DFT results

| compound | system | method | remark | result |
|---|---|---|---|---|
| CoH(PF3)4* → Co(PF3)4* + H* on I-precovered Co/Si-terminated CoSi(100) (3.8 I/nm²) | supercell area of 1.56 nm² | optB88-vdW//rev-vdW-DF2 | the same calculation in rev-vdW-DF2 missed its lab check on clean surfaces' barriers; the search may have missed a lower arrangement of the layer | reaction barrier measured from the adsorbed reactant 0.75 eV |
| the reaction cyclo[C(CH3)CH2CH2CH2CH]* → cyclo[C(CH3)CH2CH2CHCH]* + H* on Al-terminated D023-ZrAl3(110) | - | RPBE//rev-vdW-DF2 | the reactant is unbound in this method, so this means little | reaction barrier measured from the adsorbed reactant 1.13 eV |
| dissociation step *RhCl(CO) → *RhCl + *CO on the (100) facet of Rh | - | r²SCAN+rVV10//rev-vdW-DF2 | the same calculation in rev-vdW-DF2 missed its lab check | reaction barrier measured from the adsorbed reactant 0.36 eV |
| reaction MoCp2Cl2* → Mo(cyclo[CCHCHCHCH])CpCl2* + H* on Mo(110) precovered with 24.0 B per nm² | supercell area of 1.75 nm² | rev-vdW-DF2 | this method missed its lab check on clean surfaces' barriers; the barrier may be too high, as the path starts above the reactants' lowest state; the search may have missed a lower arrangement of the layer; further bonds break past the saddle | reaction barrier measured from the adsorbed reactant 1.48 eV; transition-state energy relative to the gas-phase reactant -0.53 eV |
| reaction CH3OH* → CH3* + OH* on Ru(0001) precovered with 1.9 (MeCp) per nm² | supercell area of 1.59 nm² | r²SCAN+rVV10//rev-vdW-DF2 | the same calculation in rev-vdW-DF2 missed its lab check on clean surfaces' barriers | reaction barrier measured from the adsorbed reactant 1.42 eV; transition-state energy relative to the separately adsorbed products 2.54 eV; transition-state energy relative to the gas-phase reactant 0.71 eV |
| Cu(CH3N(CH3)CH2C(CH3)O)* → Cu* + CH3N(CH3)CH2C(CH3)O* on the Al/Cu-terminated θ-CuAl2(101) surface | - | rev-vdW-DF2 | this method missed its lab check; the saddle has no imaginary mode on a rigid slab; the barrier may be too low, as DFT didn't follow the whole path; an earlier saddle may be higher | reaction barrier measured from the adsorbed reactant 0.48 eV |
| the reaction Ir(C2H4)2(Cp)* → Ir(C2H4)(Cp)* + C2H4* on Ir(211) precovered with 4.4 CO per nm² | 1.82 nm² cell | optB88-vdW//rev-vdW-DF2 | the same calculation in rev-vdW-DF2 missed its lab check on clean surfaces' barriers; an adsorbate's ring lies on the surface, and has nearly left its metal; the barrier may be far too high, as the path may not begin at the reactant's lowest pose | reaction barrier measured from the adsorbed reactant 0.93 eV; transition-state energy relative to the separately adsorbed products 2.07 eV |
| the reaction AlH3(N(CH3)3)* → AlH2(N(CH3)3)* + H* on Al-terminated RuAl(100) precovered with 5.6 Cl per nm² | 1.07 nm² cell | RPBE//rev-vdW-DF2 | the search may have missed a lower arrangement of the layer | reaction barrier measured from the adsorbed reactant 0.68 eV; transition-state energy relative to that on the clean surface, both referenced to the gas phase -0.91 eV |
| surface reaction SiH3CH3* → SiH2CH3* + H* on silicon-terminated CoSi2(111) precovered with 1.3 iPr-amd/nm² | 1.49 nm² cell, iPr-amd: N,N'-diisopropylacetamidinate | r²SCAN+rVV10//rev-vdW-DF2 | the same calculation in rev-vdW-DF2 missed its lab check on clean surfaces' barriers | reaction barrier measured from the adsorbed reactant 0.48 eV; transition-state energy relative to the separately adsorbed products 1.64 eV; transition-state energy relative to the gas-phase reactant 0.22 eV |
| adsorbed AlClI3 → adsorbed AlClI2 + adsorbed I on η2-CuAl(001) with Al/Cu termination, lattice axes labelled so that b < c < a | - | optB88-vdW//rev-vdW-DF2 | the same calculation in rev-vdW-DF2 missed its lab check | reaction barrier measured from the adsorbed reactant 0.00 eV |
| decomposition of adsorbed CCHCHCHCC to adsorbed CCHCHCHC and adsorbed atomic carbon on the Pt(111) surface | - | optB88-vdW//rev-vdW-DF2 | the same calculation in rev-vdW-DF2 missed its lab check | reaction barrier measured from the adsorbed reactant 1.24 eV |
| elementary step Hf(NH)I* → HfI* + NH* on HfN(100) with mixed Hf/N termination | - | RPBE//rev-vdW-DF2 | the saddle is mainly another motion than the bond's breaking | reaction barrier measured from the adsorbed reactant 2.58 eV |
| SiHCl3* → SiHCl2* + Cl* step on NiSi(111) with Ni/Si termination and a dmap precoverage of 1.9 nm⁻² | 1.54 nm² cell, dmap: 1-dimethylamino-2-propoxide | r²SCAN+rVV10//rev-vdW-DF2 | the same calculation in rev-vdW-DF2 missed its lab check on clean surfaces' barriers; the layer has a lower arrangement that the search missed; the saddle is mainly another motion than the bond's breaking | reaction barrier measured from the adsorbed reactant 0.47 eV; transition-state energy relative to the separately adsorbed products 2.22 eV |
| the reaction Ni(CH3CH(CH2)NCHCHNCH(CH3)CH3)(iPr-dad)* → Ni(iPr-dad)* + CH3CH(CH2)NCHCHNCH(CH3)CH3* on Al-terminated NiAl(100) | iPr-dad: 1,4-diisopropyl-1,4-diazabutadiene | optB88-vdW//rev-vdW-DF2 | the same calculation in rev-vdW-DF2 missed its lab check; the saddle has no imaginary mode on a rigid slab; DFT didn't follow the whole path | reaction barrier measured from the adsorbed reactant 0.79 eV |
| the reaction Si2Cl6* → 2 SiCl3* on Si-terminated C54-TiSi2(111) precovered with 5.1 I per nm² | 1.36 nm² cell | optB88-vdW//rev-vdW-DF2 | the same calculation in rev-vdW-DF2 missed its lab check on clean surfaces' barriers; the surface itself rearranges; the barrier may be too low, as DFT didn't follow the whole path | reaction barrier measured from the adsorbed reactant 2.16 eV; transition-state energy relative to the gas-phase reactant 1.48 eV |
| reaction Ti(CH3)2(Cp)* → Ti(CH3)2* + (Cp)* on N/Ti-terminated TiN(100) | - | r²SCAN+rVV10//rev-vdW-DF2 | the same calculation in rev-vdW-DF2 missed its lab check; the saddle has no imaginary mode on a rigid slab | reaction barrier measured from the adsorbed reactant 1.75 eV |